Relaxed structures from a DFT study of an O vacancy near the interface of SiO2 on the polar faces of 4H-SiC (model 3)

They can include metastable forms and reference structures, such as a clean host or a free molecule. Learned potentials proposed many of the starting structures, and made any amorphous part.

A periodic cell (C91H8O61Si119, charge +2), relaxed in r2SCAN:
279
Lattice="11.0972 0 0 -0.4268 11.089 0 -0.2774 0.1456 26.3739" pbc="T T T"
C 8.037 0.826 0.633
C 4.135 4.516 0.6
C 3.31 7.509 0.561
C 5.532 9.679 0.639
C 0.037 0.062 0.724
C 5.038 1.554 0.682
C 1.971 2.179 0.702
C 10.144 3.033 0.705
C 7.14 3.79 0.683
C 1.177 5.235 0.721
C 6.33 6.735 0.748
C 9.316 5.993 0.762
C 0.362 8.187 0.779
C 8.541 8.963 0.801
C 2.43 10.442 0.789
Si 3.729 2.779 1.22
Si 2.886 5.765 1.249
Si 9.768 1.286 1.25
Si 6.744 2.055 1.298
Si 0.729 3.522 1.318
Si 8.856 4.269 1.302
Si 5.856 5.011 1.3
Si -0.09 6.474 1.349
Si 8.039 7.214 1.346
Si 5.037 7.974 1.274
Si 7.2 10.206 1.309
Si 4.211 10.91 1.255
Si 2.05 8.668 1.351
Si 10.239 9.453 1.396
Si 1.61 0.553 1.6
C 3.731 2.774 3.147
C 9.743 1.289 3.178
C 6.74 2.034 3.185
C 0.764 3.509 3.206
C 8.872 4.252 3.198
C 5.871 4.997 3.188
C 2.9 5.749 3.163
C -0.081 6.472 3.233
C 8.033 7.22 3.226
C 5.029 7.961 3.177
C 2.061 8.685 3.238
C 7.192 10.171 3.198
C 4.184 10.902 3.174
C 10.197 9.438 3.272
C 1.628 0.555 3.387
Si 6.319 0.307 3.822
Si 8.45 2.524 3.821
Si 5.447 3.271 3.807
Si 2.473 4.02 3.815
Si 10.576 4.752 3.847
Si 7.587 5.486 3.832
Si 4.597 6.237 3.819
Si 6.739 8.447 3.83
Si 3.762 9.185 3.844
Si 3.358 1.061 3.867
Si 0.319 1.806 3.891
Si 1.625 6.96 3.856
Si 9.738 7.708 3.87
Si 0.782 9.898 3.935
Si 8.892 10.665 3.855
C 6.317 0.299 5.72
C 8.451 2.521 5.72
C 5.454 3.264 5.706
C 2.475 4.011 5.72
C 10.587 4.748 5.74
C 7.591 5.482 5.726
C 4.601 6.228 5.717
C 1.625 6.963 5.749
C 6.737 8.437 5.727
C 3.755 9.182 5.741
C 8.883 10.655 5.749
C 3.343 1.053 5.755
C 0.335 1.796 5.77
C 9.735 7.703 5.759
C 0.777 9.911 5.806
Si 6.738 2.026 6.337
Si 5.879 4.991 6.342
Si 1.627 0.561 6.398
Si 9.727 1.291 6.375
Si 3.755 2.78 6.361
Si 0.773 3.522 6.378
Si 8.879 4.25 6.35
Si 2.904 5.73 6.367
Si -0.078 6.473 6.382
Si 8.023 7.208 6.361
Si 5.03 7.945 6.362
Si 2.059 8.678 6.403
Si 10.159 9.423 6.406
Si 7.171 10.155 6.362
Si 4.187 10.9 6.371
C 6.731 2.023 8.22
C 3.743 2.779 8.242
C 8.883 4.254 8.231
C 5.872 4.991 8.228
C 8.024 7.209 8.245
C 7.167 10.146 8.25
C 1.615 0.562 8.291
C 9.727 1.286 8.251
C 0.772 3.52 8.267
C 2.892 5.731 8.257
C -0.079 6.482 8.272
C 5.021 7.94 8.251
C 2.046 8.682 8.291
C 10.155 9.426 8.296
C 4.173 10.898 8.254
Si 7.167 3.755 8.832
Si -0.095 0.061 8.933
Si 8.02 0.785 8.862
Si 5.015 1.538 8.87
Si 2.053 2.287 8.921
Si 10.159 3.007 8.876
Si 4.164 4.492 8.887
Si 1.193 5.244 8.914
Si 9.312 5.984 8.882
Si 6.32 6.716 8.867
Si 3.319 7.442 8.922
Si 0.342 8.2 8.948
Si 8.455 8.92 8.922
Si 5.456 9.661 8.883
Si 2.47 10.406 8.916
C 8.008 0.773 10.732
C 7.166 3.758 10.693
C 6.323 6.72 10.743
C -0.109 0.069 10.841
C 4.998 1.539 10.752
C 2.049 2.294 10.826
C 10.153 2.996 10.753
C 4.149 4.494 10.778
C 1.179 5.247 10.81
C 9.324 5.988 10.765
C 3.302 7.439 10.828
C 8.461 8.91 10.833
C 5.447 9.654 10.766
C 2.458 10.412 10.808
C 0.34 8.215 10.867
Si 6.723 2.028 11.291
Si 8.879 4.255 11.317
Si 5.876 4.993 11.311
Si 1.608 0.568 11.45
Si 9.667 1.299 11.439
Si 0.74 3.525 11.423
Si 8.024 7.166 11.446
Si 5.024 7.926 11.398
Si 7.154 10.144 11.398
Si 4.171 10.897 11.399
Si 3.763 2.787 11.478
Si 2.872 5.71 11.483
Si -0.085 6.486 11.478
Si 2.052 8.706 11.502
Si 10.149 9.445 11.53
C 6.72 1.999 13.098
C 8.909 4.257 13.134
C 5.862 4.99 13.123
C 1.609 0.596 13.327
C 0.71 3.526 13.297
C 5.031 7.883 13.265
C 7.142 10.112 13.268
C 4.191 10.884 13.276
C 9.615 1.304 13.358
C 2.865 5.682 13.431
C -0.059 6.492 13.396
C 8.033 7.112 13.367
C 2.084 8.73 13.43
C 3.797 2.785 13.453
C 10.154 9.468 13.487
Si 6.319 0.335 13.785
Si 3.361 1.027 13.935
Si 0.24 1.805 13.858
Si 8.28 2.664 13.876
Si 5.649 3.308 13.904
Si 10.508 4.766 13.91
Si 7.535 5.271 13.896
Si 4.631 6.143 13.869
Si 6.739 8.355 13.859
Si 9.715 7.692 14.035
Si 3.856 9.164 13.981
Si 8.771 10.671 14.024
Si 2.389 3.924 14.055
Si 1.655 7.008 14.052
Si 0.806 10.002 14.083
C 7.163 3.739 15.118
O 6.425 0.549 15.396
O 0.091 1.882 15.466
O 10.174 4.813 15.53
O 4.839 5.924 15.469
H 9.697 7.659 15.516
O 6.704 8.238 15.479
O 3.425 0.832 15.551
O 4.229 9.13 15.606
O 2.054 3.645 15.679
O 1.795 7.22 15.679
O 1.004 10.252 15.72
O 8.438 10.698 15.651
H 7.165 3.731 16.203
Si 1.02 2.658 16.538
Si 5.546 8.717 16.514
Si 7.08 11.104 16.478
Si 2.394 0.167 16.613
Si 10.491 4.879 17.122
Si 4.691 6.003 17.072
Si 1.854 6.759 17.238
O 1.712 1.456 17.343
O 6.286 9.932 17.29
O 7.835 1.216 17.481
O 0.017 3.442 17.53
O 0.549 5.907 17.457
O 3.153 5.85 17.486
O 5.21 7.487 17.507
O 5.47 4.771 17.743
O 2.693 10.517 17.833
O 9.307 5.445 18.07
O 1.82 7.834 18.441
Si 7.547 1.643 18.996
O 7.015 3.171 19.079
Si 5.673 4.074 19.192
Si 2.527 10.529 19.448
Si 9.587 6.203 19.507
O 10.513 7.553 19.491
O 4.413 3.158 19.642
O 6.439 0.686 19.709
Si 0.899 8.182 19.745
O 8.947 1.473 19.793
O 1.112 9.8 19.847
O 8.14 6.662 20.037
O 3.793 9.646 19.954
O 2.984 0.94 20.076
O 5.873 5.271 20.249
O 10.297 5.074 20.447
O 5.874 7.938 20.443
Si 6.688 6.574 20.731
Si 3.765 2.181 20.776
Si 4.771 8.963 21.039
O 1.381 7.606 21.193
Si 6.209 0.634 21.327
Si 9.053 1.455 21.401
O 4.939 1.551 21.707
O 2.808 3.046 21.754
O 5.56 10.182 21.788
O 9.774 2.807 21.858
Si 10.3 4.327 21.881
O 9.861 0.163 21.969
O 7.535 1.295 21.994
O 2.852 5.685 22.102
O 3.854 8.111 22.051
O 6.919 6.365 22.323
Si 2.511 7.258 22.293
O 0.657 4.315 22.567
Si 2.265 4.279 22.644
O 9.292 5.143 22.824
Si 8.095 6.038 23.361
Si 9.394 10.768 23.512
O 8.761 7.428 23.848
O 2.078 7.58 23.868
O -0.183 10.993 24.098
O 2.694 4.198 24.228
Si 8.249 8.88 24.306
O 8.96 0.705 24.43
O 6.624 8.854 24.479
O 7.404 2.615 24.647
O 5.243 3.978 24.643
O 6.275 0.204 24.681
O 7.495 5.286 24.655
O 4.06 9.09 24.652
O 4.16 6.378 24.758
Si 3.253 7.718 25.018
Si 7.576 1.095 25.144
Si 3.932 4.798 25.095
Si 5.438 9.773 25.141
Si 6.756 3.967 25.208
Si 0.792 0.386 25.524
O 1.384 1.959 25.69
O 8.757 9.208 25.812
O 1.765 10.596 25.765
H 4.766 1.688 25.958
H 9.897 3.204 25.98
H 0.848 5.374 25.996
H 9.06 6.162 26.043
H 6.093 6.874 26.028
H 0.077 8.346 26.056

A periodic cell (C91H8O61Si119), relaxed in r2SCAN:
279
Lattice="11.0972 0 0 -0.4268 11.089 0 -0.2774 0.1456 26.3739" pbc="T T T"
C 8.038 0.826 0.641
C 4.132 4.512 0.608
C 3.306 7.501 0.569
C 5.53 9.675 0.645
C 0.04 0.065 0.732
C 5.037 1.55 0.692
C 1.964 2.196 0.728
C 10.14 3.036 0.713
C 7.138 3.79 0.692
C 1.171 5.241 0.732
C 9.315 5.994 0.772
C 6.331 6.734 0.757
C 0.36 8.188 0.792
C 8.541 8.967 0.818
C 2.425 10.427 0.811
Si 3.721 2.767 1.227
Si 9.781 1.286 1.254
Si 6.743 2.051 1.307
Si 0.739 3.516 1.318
Si 8.861 4.266 1.31
Si 5.856 5.008 1.308
Si 2.882 5.759 1.255
Si 5.037 7.969 1.281
Si 7.202 10.203 1.317
Si 4.202 10.905 1.258
Si -0.086 6.475 1.358
Si 8.043 7.214 1.356
Si 2.054 8.673 1.355
Si 10.248 9.457 1.404
Si 1.633 0.557 1.595
C 9.741 1.29 3.183
C 6.739 2.035 3.192
C 3.731 2.774 3.155
C 0.76 3.512 3.214
C 8.868 4.253 3.205
C 5.869 4.997 3.194
C 2.897 5.747 3.168
C -0.084 6.472 3.242
C 8.031 7.221 3.234
C 5.026 7.96 3.182
C 2.059 8.68 3.246
C 7.189 10.173 3.204
C 4.182 10.901 3.179
C 10.196 9.439 3.28
C 1.627 0.555 3.389
Si 6.318 0.306 3.826
Si 8.453 2.523 3.825
Si 5.446 3.269 3.811
Si 2.47 4.016 3.817
Si 7.588 5.485 3.837
Si 4.595 6.234 3.823
Si 6.74 8.446 3.833
Si 3.759 9.183 3.848
Si 3.356 1.059 3.87
Si 0.325 1.805 3.89
Si 10.579 4.749 3.851
Si 1.624 6.959 3.86
Si 9.741 7.708 3.874
Si 0.785 9.899 3.933
Si 8.895 10.665 3.857
C 6.314 0.301 5.725
C 8.449 2.522 5.725
C 5.453 3.265 5.712
C 2.473 4.011 5.723
C 10.584 4.749 5.746
C 7.589 5.483 5.731
C 4.598 6.229 5.721
C 6.734 8.439 5.731
C 3.752 9.184 5.746
C 3.341 1.054 5.76
C 0.333 1.797 5.773
C 1.623 6.962 5.755
C 9.732 7.705 5.764
C 0.775 9.911 5.808
C 8.88 10.657 5.752
Si 6.735 2.03 6.339
Si 5.876 4.993 6.344
Si 1.623 0.563 6.396
Si 9.725 1.293 6.375
Si 3.752 2.782 6.361
Si 0.769 3.523 6.377
Si 8.876 4.252 6.352
Si 2.898 5.731 6.368
Si -0.083 6.474 6.383
Si 8.019 7.21 6.361
Si 5.027 7.947 6.363
Si 2.054 8.68 6.402
Si 10.156 9.425 6.404
Si 7.169 10.158 6.362
Si 4.184 10.903 6.373
C 6.73 2.024 8.225
C 3.743 2.778 8.245
C 8.881 4.254 8.234
C 5.871 4.991 8.231
C 8.023 7.21 8.247
C 1.615 0.561 8.292
C 9.726 1.286 8.252
C 0.771 3.52 8.268
C 2.892 5.731 8.261
C -0.081 6.482 8.275
C 5.02 7.94 8.254
C 2.045 8.682 8.293
C 10.155 9.427 8.297
C 7.167 10.147 8.251
C 4.173 10.898 8.257
Si 7.164 3.758 8.831
Si 10.998 0.064 8.927
Si 8.017 0.788 8.859
Si 5.013 1.542 8.867
Si 2.049 2.289 8.915
Si 10.156 3.009 8.872
Si 4.161 4.495 8.884
Si 1.189 5.245 8.909
Si 9.308 5.985 8.878
Si 6.317 6.718 8.865
Si 3.316 7.445 8.918
Si 0.338 8.202 8.943
Si 8.452 8.922 8.916
Si 5.454 9.664 8.88
Si 2.467 10.409 8.913
C 8.008 0.774 10.733
C 7.167 3.757 10.696
C 6.323 6.719 10.744
C -0.109 0.07 10.84
C 5 1.538 10.754
C 2.049 2.293 10.826
C 10.154 2.997 10.753
C 4.15 4.493 10.779
C 1.18 5.246 10.81
C 9.323 5.987 10.765
C 3.304 7.438 10.829
C 8.46 8.91 10.832
C 5.448 9.655 10.767
C 2.459 10.411 10.809
C 0.34 8.215 10.867
Si 6.727 2.025 11.285
Si 8.884 4.25 11.31
Si 5.88 4.989 11.305
Si 1.611 0.564 11.44
Si 9.672 1.297 11.427
Si 0.743 3.521 11.413
Si 8.028 7.163 11.435
Si 5.028 7.924 11.389
Si 7.159 10.143 11.389
Si 4.175 10.894 11.391
Si 3.765 2.783 11.467
Si 2.875 5.707 11.472
Si -0.083 6.482 11.466
Si 2.054 8.702 11.493
Si 10.152 9.443 11.517
C 6.719 2.001 13.097
C 8.908 4.26 13.133
C 5.86 4.991 13.121
C 1.609 0.595 13.325
C 0.711 3.526 13.295
C 5.031 7.887 13.264
C 7.142 10.116 13.266
C 4.191 10.886 13.276
C 9.616 1.306 13.355
C 2.865 5.684 13.431
C -0.061 6.493 13.39
C 8.031 7.116 13.362
C 2.082 8.728 13.431
C 3.795 2.786 13.452
C 10.153 9.469 13.485
Si 6.321 0.336 13.774
Si 0.242 1.802 13.845
Si 6.743 8.356 13.846
Si 3.363 1.027 13.923
Si 8.286 2.66 13.862
Si 5.651 3.306 13.893
Si 10.512 4.765 13.894
Si 7.539 5.272 13.882
Si 4.632 6.144 13.855
Si 2.392 3.922 14.042
Si 1.652 7.002 14.039
Si 9.716 7.69 14.021
Si 3.857 9.163 13.969
Si 8.775 10.671 14.009
Si 0.806 9.999 14.07
C 7.167 3.735 15.111
O 6.421 0.547 15.393
O 3.424 0.836 15.547
O 0.096 1.875 15.459
O 10.196 4.823 15.527
O 4.837 5.933 15.465
H 9.7 7.656 15.504
O 6.708 8.245 15.472
O 4.225 9.127 15.605
O 8.441 10.701 15.646
O 2.055 3.647 15.679
O 1.778 7.203 15.679
O 1.005 10.248 15.718
H 7.171 3.727 16.196
Si 1.021 2.655 16.524
Si 5.549 8.72 16.5
Si 7.081 11.103 16.463
Si 2.393 0.167 16.599
Si 10.503 4.875 17.114
Si 4.698 6.012 17.061
Si 1.856 6.754 17.233
O 1.711 1.454 17.34
O 6.288 9.934 17.286
O 7.835 1.21 17.481
O 0.014 3.43 17.523
O 0.567 5.885 17.493
O 3.165 5.862 17.495
O 5.224 7.491 17.504
O 5.473 4.776 17.74
O 2.693 10.521 17.826
O 9.316 5.445 18.064
O 1.819 7.838 18.434
Si 7.547 1.639 18.992
O 7.017 3.169 19.078
Si 5.677 4.076 19.184
Si 2.531 10.53 19.438
Si 9.595 6.2 19.5
O 10.517 7.555 19.494
O 4.418 3.16 19.639
O 6.434 0.689 19.708
Si 0.906 8.181 19.742
O 8.943 1.465 19.797
O 1.117 9.801 19.845
O 3.796 9.646 19.948
O 8.145 6.658 20.029
O 2.988 0.941 20.072
O 5.879 5.272 20.245
O 10.303 5.073 20.443
O 5.883 7.939 20.441
Si 6.696 6.573 20.73
Si 3.765 2.185 20.772
Si 4.774 8.962 21.034
O 1.389 7.609 21.191
Si 6.207 0.637 21.326
Si 9.051 1.452 21.407
O 4.935 1.552 21.705
O 2.807 3.052 21.745
O 9.768 2.812 21.849
O 5.56 10.184 21.779
Si 10.301 4.33 21.881
O 9.855 0.163 21.976
O 7.528 1.304 21.988
O 3.858 8.106 22.039
O 2.847 5.686 22.096
O 6.925 6.36 22.318
Si 2.514 7.26 22.302
O 0.659 4.31 22.561
Si 2.269 4.279 22.651
O 9.296 5.154 22.816
Si 8.095 6.039 23.369
Si 9.397 10.775 23.531
O 8.757 7.434 23.841
O 2.079 7.587 23.866
O -0.185 11.011 24.102
O 2.701 4.194 24.225
Si 8.246 8.884 24.318
O 8.945 0.717 24.418
O 6.62 8.851 24.47
O 7.384 2.61 24.649
O 5.244 3.991 24.643
O 4.065 9.08 24.649
O 6.276 0.195 24.684
O 7.499 5.274 24.65
O 4.144 6.376 24.753
Si 3.247 7.72 25.04
Si 3.929 4.798 25.115
Si 7.57 1.094 25.163
Si 6.752 3.964 25.226
Si 5.438 9.766 25.158
Si 0.811 0.392 25.537
O 1.362 1.967 25.682
O 8.75 9.211 25.817
O 1.746 10.554 25.758
H 4.763 1.685 25.968
H 9.895 3.206 25.988
H 0.84 5.383 26.007
H 6.093 6.874 26.036
H 9.064 6.163 26.054
H 0.078 8.347 26.07

A periodic cell (C91H8O61Si119), relaxed in r2SCAN:
279
Lattice="11.0972 0 0 -0.4268 11.089 0 -0.2774 0.1456 26.3739" pbc="T T T"
C 8.863 8.608 0.332
O 8.143 9.836 0.391
C 4.132 4.509 0.615
C 3.369 7.487 0.566
C 0.027 0.03 0.686
C 7.934 1.009 0.71
C 5.002 1.579 0.718
C 1.954 2.182 0.747
C 10.146 3.004 0.71
C 7.117 3.85 0.695
C 1.203 5.198 0.729
C 6.338 6.763 0.744
C 0.502 8.095 0.748
C 5.452 9.72 0.686
C 9.374 5.906 0.762
C 2.408 10.424 0.818
Si 9.746 1.27 1.249
Si 10.346 9.342 1.22
Si 6.676 2.162 1.345
Si 3.696 2.779 1.252
Si 0.735 3.494 1.324
Si 8.868 4.225 1.314
Si 5.844 5.045 1.309
Si 2.898 5.753 1.255
Si 8.096 7.142 1.254
Si 5.055 7.99 1.3
Si 2.127 8.649 1.349
Si 4.15 10.937 1.278
Si -0.041 6.423 1.351
Si 7.003 10.438 1.364
Si 1.602 0.537 1.591
C 10.162 9.408 3.147
C 9.729 1.289 3.175
C 6.705 2.066 3.222
C 3.713 2.781 3.174
C 0.75 3.507 3.218
C 8.86 4.245 3.205
C 5.856 5.01 3.195
C 2.895 5.747 3.169
C -0.079 6.459 3.231
C 8.034 7.228 3.163
C 5.02 7.967 3.189
C 2.062 8.675 3.237
C 7.161 10.197 3.195
C 4.159 10.916 3.195
C 1.605 0.549 3.382
Si 6.287 0.333 3.847
Si 8.436 2.522 3.829
Si 5.423 3.289 3.835
Si 2.456 4.02 3.825
Si 10.571 4.742 3.848
Si 7.582 5.493 3.813
Si 4.588 6.242 3.828
Si 9.734 7.699 3.825
Si 6.739 8.448 3.801
Si 8.89 10.655 3.805
Si 3.331 1.064 3.879
Si 0.309 1.801 3.887
Si 1.623 6.956 3.855
Si 3.752 9.192 3.855
Si 0.757 9.884 3.882
C 6.304 0.305 5.734
C 8.44 2.519 5.727
C 5.439 3.273 5.727
C 2.462 4.013 5.728
C 10.576 4.747 5.743
C 7.583 5.487 5.715
C 4.59 6.232 5.724
C 1.617 6.96 5.749
C 9.726 7.703 5.73
C 6.733 8.438 5.707
C 3.745 9.186 5.748
C 8.878 10.648 5.716
C 3.326 1.055 5.764
C 0.322 1.795 5.768
C 0.755 9.902 5.772
Si 6.726 2.035 6.346
Si 8.867 4.252 6.346
Si 5.87 5 6.345
Si 8.016 7.211 6.345
Si 7.167 10.155 6.346
Si 1.607 0.555 6.385
Si 9.716 1.285 6.362
Si 3.738 2.784 6.368
Si 0.759 3.521 6.377
Si 2.891 5.732 6.37
Si -0.092 6.474 6.37
Si 5.024 7.95 6.357
Si 2.041 8.679 6.39
Si 10.145 9.418 6.384
Si 4.172 10.904 6.378
C 9.719 1.279 8.243
C 6.724 2.023 8.228
C 3.735 2.776 8.249
C 8.874 4.252 8.229
C 5.868 4.992 8.231
C 8.02 7.208 8.235
C 5.018 7.941 8.249
C 7.164 10.144 8.24
C 1.607 0.553 8.284
C 0.764 3.516 8.267
C 2.887 5.73 8.261
C -0.087 6.48 8.265
C 2.037 8.681 8.284
C 10.149 9.422 8.283
C 4.167 10.897 8.259
Si 7.16 3.757 8.832
Si 10.992 0.057 8.921
Si 8.013 0.784 8.856
Si 5.007 1.54 8.87
Si 2.042 2.283 8.913
Si 10.149 3.004 8.867
Si 4.157 4.494 8.885
Si 1.183 5.243 8.907
Si 9.304 5.983 8.873
Si 6.315 6.718 8.862
Si 3.312 7.445 8.913
Si 0.332 8.199 8.936
Si 8.448 8.919 8.909
Si 5.452 9.662 8.878
Si 2.461 10.405 8.911
C 8.006 0.768 10.732
C 10.15 2.991 10.749
C 7.164 3.753 10.697
C 6.322 6.715 10.742
C -0.111 0.063 10.836
C 4.998 1.534 10.755
C 2.047 2.287 10.823
C 4.149 4.489 10.78
C 1.179 5.242 10.81
C 9.322 5.983 10.762
C 3.303 7.435 10.827
C 8.458 8.906 10.829
C 5.449 9.649 10.768
C 2.459 10.406 10.807
C 0.338 8.21 10.863
Si 6.726 2.019 11.286
Si 8.883 4.246 11.308
Si 5.879 4.985 11.306
Si 1.609 0.558 11.438
Si 9.67 1.291 11.426
Si 0.741 3.515 11.411
Si 8.028 7.159 11.434
Si 5.027 7.917 11.393
Si 7.158 10.138 11.393
Si 4.176 10.889 11.393
Si 3.764 2.777 11.467
Si 2.876 5.703 11.474
Si -0.083 6.478 11.467
Si 2.053 8.697 11.491
Si 10.15 9.438 11.517
C 6.721 1.994 13.098
C 8.909 4.254 13.131
C 5.863 4.985 13.123
C 1.611 0.587 13.323
C 0.713 3.518 13.294
C 5.032 7.876 13.27
C 7.143 10.111 13.274
C 4.196 10.879 13.279
C 9.617 1.3 13.356
C 3.797 2.778 13.45
C 2.871 5.676 13.437
C -0.057 6.485 13.396
C 8.033 7.111 13.362
C 2.084 8.721 13.429
C 10.153 9.463 13.487
Si 6.326 0.333 13.788
Si 0.245 1.794 13.845
Si 3.366 1.019 13.923
Si 8.289 2.654 13.862
Si 5.654 3.299 13.893
Si 10.514 4.755 13.895
Si 7.542 5.265 13.883
Si 4.639 6.13 13.873
Si 6.744 8.349 13.851
Si 2.395 3.913 14.04
Si 1.66 6.996 14.045
Si 9.718 7.684 14.023
Si 3.859 9.156 13.97
Si 8.776 10.667 14.019
Si 0.808 9.991 14.069
C 7.17 3.729 15.112
O 6.439 0.56 15.407
O 3.431 0.821 15.546
O 0.105 1.862 15.459
O 10.194 4.795 15.527
O 4.86 5.893 15.485
H 9.698 7.648 15.506
O 6.707 8.232 15.476
O 4.227 9.126 15.604
O 2.067 3.63 15.675
O 1.813 7.2 15.683
O 1.011 10.234 15.716
O 8.443 10.705 15.658
H 7.175 3.72 16.198
Si 1.038 2.636 16.523
Si 5.546 8.712 16.502
Si 7.087 11.102 16.488
Si 2.404 0.147 16.6
Si 10.517 4.852 17.111
Si 4.716 5.988 17.087
Si 1.877 6.731 17.234
O 1.723 1.434 17.34
O 6.284 9.924 17.289
O 0.043 3.417 17.527
O 3.175 5.82 17.494
O 0.569 5.883 17.46
O 5.21 7.485 17.504
O 7.845 1.172 17.551
O 5.509 4.798 17.831
O 2.701 10.496 17.827
O 9.337 5.396 18.08
O 1.847 7.796 18.454
Si 7.55 1.591 19.069
O 7.047 3.136 19.141
Si 5.721 4.069 19.266
Si 2.531 10.51 19.441
Si 9.605 6.14 19.522
O 10.556 7.475 19.52
O 4.451 3.157 19.707
O 6.399 0.672 19.766
Si 0.926 8.146 19.756
O 1.116 9.772 19.834
O 8.919 1.351 19.912
O 8.16 6.652 20.003
O 3.789 9.626 19.97
O 2.984 0.929 20.056
O 5.951 5.237 20.36
O 5.89 7.923 20.416
O 10.244 4.984 20.483
Si 3.751 2.161 20.796
Si 6.742 6.592 20.761
Si 4.78 8.929 21.038
O 1.403 7.61 21.219
Si 6.165 0.603 21.386
Si 9.002 1.347 21.531
O 4.877 1.495 21.759
O 2.773 3.022 21.754
O 5.546 10.141 21.816
O 9.76 2.708 21.939
Si 10.259 4.245 21.929
O 3.889 8.037 22.031
O 7.462 1.292 22.072
O 2.808 5.651 22.117
O 9.268 11.096 22.153
Si 2.526 7.234 22.32
O 7.039 6.521 22.351
O 0.625 4.26 22.592
Si 2.235 4.242 22.67
O 9.263 5.092 22.86
Si 8.137 6.066 23.432
Si 9.384 10.703 23.741
O 2.127 7.594 23.886
O 8.889 7.361 24.049
O -0.155 11.061 24.098
O 2.678 4.165 24.241
O 8.955 0.703 24.578
O 7.424 5.3 24.649
O 4.2 9.01 24.64
O 6.298 0.184 24.717
O 7.401 2.631 24.651
O 5.216 3.925 24.655
O 4.166 6.325 24.741
O 6.781 8.842 24.676
Si 8.423 8.731 24.789
Si 3.319 7.696 25.039
Si 3.917 4.758 25.119
Si 7.545 1.128 25.227
Si 6.729 3.967 25.226
Si 5.522 9.75 25.217
Si 0.848 0.423 25.527
O 1.38 1.993 25.688
O 1.77 10.571 25.757
H 4.739 1.716 25.994
H 9.899 3.186 25.986
H 0.866 5.342 26.004
H 9.143 6.046 26.046
H 6.047 6.882 26.024
H 0.257 8.204 26.025
